DFT results

Compound, Symmetry, Case, Functional, ΔH_f [eV per atom], expt.
NaPr3Te4, No. 221, -, r2SCAN+rVV10, -1.65, -
Mo2FeB2, No. 127, -, r²SCAN, -0.45, -
U3Ni3Bi4, No. 220, -, r²SCAN, -0.36, -
BiCuSe, Pnma, -, r2SCAN+rVV10, -0.11, -
spinel Sn3N4, Fd-3m, -, r²SCAN, 0.08, -
MgV2Ru3, No. 164, -, r2SCAN+rVV10, -0.32, -
HfBi2, No. 164, -, r2SCAN+D4, -0.08, -
tetragonal WO3, No. 129, -, r²SCAN, -2.30, WO3 (P21/c): formation enthalpy -200.84 kcal/mol (298 K)
Ca3MoO6, No. 14, -, r2SCAN+rVV10, -3.00, -
SrAg2Sn2, No. 139, -, r²SCAN, -0.38, -
La2Zn3Ga5, No. 115, -, r²SCAN, -0.60, -
Mg4NiRh, No. 180, -, r2SCAN+rVV10, -0.23, -
Sc2TeS, No. 166, -, r2SCAN+rVV10, -1.74, -
TbSb3Se6, No. 11, -, r2SCAN+rVV10, -0.76, -
Rb2TeO3, No. 12, -, r²SCAN, -1.60, -
Pb8Zr5Ti3O24, No. 107, non-spin-polarized, r2SCANh, -2.64, -
ZrIn2Ga, No. 139, -, r²SCAN, -0.40, -
ZrSiS, No. 129, -, r²SCAN, -1.36, -
Ca3Ge4, P63/m, -, r²SCAN, -0.66, -
spinel CuRh2S4, Fd-3m, -, r²SCAN, -0.58, -
Mn5Ga3, No. 65, -, r²SCAN, -0.18, -
AuPO4, C2/c, -, r2SCAN+rVV10, -1.45, -
ZrTaS4, No. 10, -, rev-vdW-DF2, -1.35, -
MgSb2Te4, No. 166, -, r2SCAN+rVV10, -0.37, -